Calculated properties

| Crystal | Symmetry | Case | Functional | Remark | Result |
|---|---|---|---|---|---|
| hydroxylated monoclinic ZrO2(-111), with 4.5 bridging OH per nm² | - | Zr atom (in C7H12NZr; bonded to H, N and 5 C, and to 2 O of the surface) of the adsorbed product of the step O-Zr(C5H5)(NMe2)2* → O-ZrH(C5H5)(NMe2)* + MeN=CH2 (earlier: ZrCp(NMe2)3 binds at O-H and loses NMe2 as HNMe2), coverage 0.75 per nm² | r2SCAN+rVV10 | the product may have lower forms | z − z(top heavy atom of the adsorbate-free surface) 1.1 Å |
| amorphous indium zinc oxide with an atomic In:Zn ratio of 1:3 | - | O atom (bonded to 4 Zn; 2.88 Å from the defect) at interstitial H (charge +1; as a hydroxyl; nearest metals Zn at 2.3 Å, Zn at 2.4 Å, In at 2.6 Å, In at 2.8 Å and In at 2.9 Å) | r2SCAN meta-GGA | not checked against measurements; a learned potential made the glass; without the cell's charged background, about 0.2 eV higher per unit of positive charge; with the core hole its sign may differ | initial-state O 1s core-level shift (CLS) from the mean O binding energy in the defect-free film -0.24 eV; initial-state chemical shift of the O 1s XPS binding energy from the same atom's defect-free value 0.13 eV |
| rutile tin dioxide | P4$_{2}$/mnm | Pd-for-Sn substitution ($\mathrm{Pd_{Sn}}$), charge -1, spin 1/2, about C2h symmetry, nucleus: Sn with 6 O at 2.05 to 2.09 Å, 3.68 Å from the atom with the most spin, mean of 2 alike | DD-PBE0 on HSE06 geometries | rough, as it's sensitive to the k-mesh; the isotropic part lacks core polarization | isotropic ¹¹⁹Sn hyperfine coupling constant A$_{iso}$ -14.0 MHz; anisotropic ¹¹⁹Sn hyperfine coupling constant b (A∥ = a + 2b) -1.06 MHz |
| diamond(100)-(2×1), with one H on each dimer atom, after replacing 4.0 H per nm² by Cl | - | periodic surface cell, 1.01 nm² in area | r2SCAN+rVV10 | from a provisional projection | arithmetic mean of the Cl-C ICOHP over added Cl atoms bonded to 1 C -7.74 eV; mean Cl-C bond order (ICOBI) for added Cl bonded to 1 C 0.93 |
| nickel | Fm$\bar{3}$m | free-standing 0.49 nm thick (110) film, 4-monolayer film, J ∥ [001], 300 K | r2SCAN on rescaled PBEsol geometries | not checked against measurements | ballistic conductance per unit width G/W 8.39 G₀/nm; ballistic conductance normalised to cross-sectional area 1.32 ×10¹⁵ S/m²; conductance per unit cross section relative to bulk in the ballistic limit 0.786; conductivity ratio σ/σ$_{bulk}$ assuming equal, constant relaxation times 0.814; percentage of ballistic conductance carried by majority-spin electrons 42 % |
| α-alumina | R$\bar{3}$c | Ga-vacancy pair ($\mathrm{Ga_{Al}}$–$\mathrm{V_{Al}}$), charge -1, spin 1, about C1 symmetry, nucleus: Ga with 6 O at 1.81 to 2.19 Å, part of the defect, 6.56 Å from the atom with the most spin | PBEsol on HSE06 geometries | - | nuclear quadrupole coupling constant (NQCC) of gallium-69 -16.7 MHz; spin-up minus spin-down electron count in the atom's Voronoi cell 0.001 electrons |
| atomic oxygen occupying a subsurface interstice of aluminum/ruthenium-terminated RuAl(110) | - | weakest-bound of 4 O_ads per cell (5.3 nm⁻²) taken to its lowest-energy site with depth between 2.15 and 4.3 Å, the rest remaining O_ads | BEEF-vdW on rescaled rev-vdW-DF2 geometries | the same calculation in rev-vdW-DF2 missed its lab check on pure metals | energy referenced to oxygen adsorbed on the surface 2.33 eV |
| 3C-SiC | F-43m | interstitial Fe, in the lowest form on its migration path | GGA-PBEsol | not checked against measurements | elastic dipole P at charge +2, Fermi level at the valence band maximum, with P$_{ij}$ = P δ$_{ij}$ (positive for expansion of the host) 8.3 eV |
| a-In–Ga–Zn–O with cation ratio In:Ga:Zn = 1:2:1 | - | In atom (bonded to 5 O; 3.27 Å from the defect) at an O vacancy holding one H (charge +1; as H on metal; the missing O was bonded to 1 In and 2 Ga; nearest metals Ga at 1.8 Å, In at 2.3 Å, Zn at 2.8 Å, Zn at 2.8 Å and Zn at 3.1 Å) | LAK on r2SCAN geometries | such values missed their lab check, which had only other elements; a learned potential made the glass | ¹¹⁵In C_Q -277 MHz |
| a-In–Ga–Zn–O with cation ratio In:Ga:Zn = 3:2:1 | - | Ga atom (bonded to 4 O; 2.77 Å from the defect) at an O vacancy holding two H (charge +2; as one H on metal and a hydroxyl; the missing O was bonded to 2 In and 1 Ga; nearest metals In at 2.0 Å, In at 2.1 Å, Ga at 2.8 Å, Ga at 3.0 Å and Ga at 3.4 Å) | r2SCAN meta-GGA | such values missed their lab check; a learned potential made the glass | ⁷¹Ga quadrupolar coupling constant C_Q 22.6 MHz; EFG asymmetry parameter η 0.20 |
| a-In–Ga–Zn–O with cation ratio In:Ga:Zn = 1:4:1 | - | Ga atom (neighbours O at 1.86, 1.87, 1.90, 2.00 and 2.00 Å; nearest metal Zn at 3.09 Å; 4.56 Å from the defect) at an O vacancy holding one H (charge 0; as H on metal; the missing O was bonded to 2 Ga; nearest metals Ga at 1.7 Å, Ga at 2.1 Å, Ga at 2.7 Å, Zn at 2.8 Å and Zn at 3.1 Å) | LAK on r2SCAN geometries | not checked against measurements; a learned potential made the glass; it may ionize in a larger cell; the isotropic part lacks core polarization; this form is never the stable one in HSE06 | isotropic component of the ⁶⁹Ga hyperfine coupling tensor 40.6 MHz; ⁶⁹Ga hyperfine tensor principal component with the smallest absolute value 39.1 MHz; ⁶⁹Ga hyperfine coupling A$_{yy}$ (intermediate-magnitude principal value) 39.5 MHz; ⁶⁹Ga hyperfine principal value (largest in magnitude) 43.1 MHz |
| Mg_3 cluster adsorbed on Ru(0001) | - | lowest total energy among the structures sampled, no cluster-surface reaction | RPBE | the same calculation in r2SCAN+rVV10 missed its lab check; a much lower form may have been missed; the program warned about an electronic state; the heaped form may be barely stable, or a saddle | average adatom–adatom binding energy per atom of the cluster, isolated-adatom reference (positive = attractive) -0.05 eV; detachment energy of one atom to an isolated adatom -0.09 eV; energy per atom relative to the bulk metal -0.59 eV; E$_{b}$ = (E$_{slab}$ + n E$_{atom}$ − E$_{cluster}$/slab)/n 1.92 eV |
| H* on Si-terminated NbSi$_{2}$(10$\bar{1}$2) with Nb preadsorbed at a coverage of 16.9 nm⁻² | - | slab area 1.53 × 10⁻¹⁴ cm² per cell | rev-vdW-DF2 | the surface itself rearranges; the layer rearranges into a lower form than its reference; an adsorbed state may be short-lived; the layer is metastable | nearest surface Nb distance from adsorbate H 2.01 Å |
| SiH$_{3}$CH$_{3}$ adsorbed on the Si-terminated Mo$_{3}$Si(110) surface pre-covered by 17.7 F nm⁻² | - | slab area 1.35 × 10⁻¹⁴ cm² per cell | optB88-vdW//rev-vdW-DF2 | the same calculation in rev-vdW-DF2 missed its lab check on clean surfaces; the surface itself rearranges; it binds differently on the clean surface | adsorption energy penalty vs. the clean surface (positive = weaker binding) 0.93 eV |
| single Si vacancy in the near-interface region of SiO$_{2}$ on (111)-oriented Si | - | distance to interface 2: 1.5 Å, within Si, site coordination: 4 Si, Fermi level: Si VBM, reference phase: Si | r2SCAN meta-GGA | one site in one model; the defect moves or rebonds away from this site; not checked against measurements | formation energy of the +2 charge state 4.28 eV; formation energy of the +1 charge state 3.59 eV |
| zinc-blende SiGe | F-43m | B on Ge's site next to P on Si's site, an ordered alloy, charge 0, C3v symmetry, local vibrational mode: the 3rd highest of 5, 2-fold degenerate, in a phonon gap | RPBE at r2SCAN's lattice | its lab check passed, but had no case like this | harmonic vibrational frequency (64-site supercell, single k-point) 324 1/cm |
| subsurface carbon occupying an interstitial position in W(100) | - | C areal density 1.2 nm⁻², energetically preferred site in the top 2.15 Å of the solid | r2SCAN+rVV10 on rescaled rev-vdW-DF2 geometries | the same calculation in rev-vdW-DF2 missed its lab check on pure metals | ΔE$_{abs}$ of C vs. gas-phase CH$_{4}$ − 2 H$_{2}$ (negative = exothermic) 1.95 eV; energy referenced to carbon adsorbed on the surface 2.05 eV |
| 2H-WSe2 (P63/mmc) with F on 6.25% of the Se sites (2.0×10²¹ cm⁻³) | - | bulk layered crystal, periodic array of neutral dopants, at the undoped r2SCAN+rVV10 lattice, site symmetry m, no spin-orbit coupling | HSE06 on r2SCAN+rVV10 geometries | not checked against measurements; another form is close in energy, and other methods may prefer it | shift on doping of the fourth-lowest level into which the conduction band edge splits (majority spin) 0.281 eV; spectral weight of the fourth-lowest level into which the conduction band edge splits (majority spin) 13 % |
| wurtzite aluminum nitride | P6$_{3}$mc | Hf-Hf pair ($\mathrm{Hf_{Al}}$–$\mathrm{Hf_{Al}}$), charge 0, spin 1, about Cs symmetry, nucleus: Al with 4 N at 1.84 to 1.90 Å, 3.19 Å from the atom with the most spin, mean of 2 alike | r2SCAN on HSE06 geometries | the ground state is unsure; the isotropic part lacks core polarization | ²⁷Al isotropic hyperfine coupling constant 23.2 MHz; ²⁷Al dipolar hyperfine coupling b (A$_{∥}$ = a$_{iso}$ + 2b) 1.34 MHz |
| gas-phase silylation reaction HfI$_{4}$ + Si$_{2}$Cl$_{6}$ → Hf(SiCl$_{3}$)I$_{3}$ + SiCl$_{3}$I | - | - | ωB97X-D3(BJ) | - | r(Si–I) for the bond formed in the second product 2.39 Å; Mayer bond order (MBO) of the newly formed Si–I bond in the second product 1.24; Hirshfeld atomic charge of Si in the second reaction product 0.29 e |
| near-interface As-Ga3 dangling bond for HfO$_{2}$ on GaAs(110) | - | 1.2 Å into the GaAs from interface 2, the lower (110) face of GaAs against HfO2, total charge 0, reaction: As-H → bare As + H in a nearby bond | RPBE + transition-state theory with a kT/h prefactor | one path at one site in one model; the bonds that change differ from those named; not checked against measurements | log10(k$_{f}$/s⁻¹) with zero-point energy correction at 125 °C -1.0; log10(k$_{f}$/s⁻¹) with zero-point energy correction at 400 °C 4.9; log10 of the ZPE-corrected reverse rate constant in s⁻¹ at 125 °C -1.1; log10 of the ZPE-corrected reverse rate constant in s⁻¹ at 400 °C 4.9 |
| SiO$_{2}$(101) (α-cristobalite, 4.9 single silanols/nm²) | - | band of the symmetric C-H stretch of CH3 bonded to C (mixed with the antisymmetric C-H stretch of CH3 bonded to N; one mode per cell) at the reacting site before the step O-Hf(NEtMe)(OH)2* + H2O → O-Hf(OH)3* + HNEtMe (earlier: Hf(NEtMe)4 binds at O-H and loses NEtMe as HNEtMe, then H2O replaces the grafted group's NEtMe with OH, releasing HNEtMe (twice)), computational cell 1.6 nm² in area | GGA-PBEsol | - | ⟨d⟩ of the stretching bonds 1.103 Å |
| ZrSiO4 | I41/amd | Al on Si's site next to N on O's site, charge +3, spin 1/2, about C1 symmetry, nucleus: Si with 4 O at 1.62 to 1.64 Å, 3.04 Å from the atom with the most spin | DD-PBE0 on HSE06 geometries | - | spin-up minus spin-down electron count in the atom's Voronoi cell 0.001 electrons |
| amorphous In-Ga-Zn oxide (In:Ga:Zn = 5:1:3) | - | O atom (neighbours Zn at 1.90 Å (which has 4 O), Zn at 2.01 Å (4 O), Zn at 2.03 Å (4 O), In at 2.29 Å (5 O); 3.36 Å from the defect) at an O vacancy (charge +2; the missing O was bonded to 2 In and 2 Zn; nearest metals In at 2.1 Å, Zn at 2.4 Å, In at 2.6 Å, Zn at 2.8 Å and Zn at 2.8 Å) | r2SCAN with a full core hole | such values missed their lab check; a learned potential made the glass; includes a lasting rearrangement of the glass | chemical shift of the O K absorption edge onset vs. the same atom with the defect absent -0.18 eV; defect-induced shift of the same atom's O K-edge absorption centroid 0.03 eV |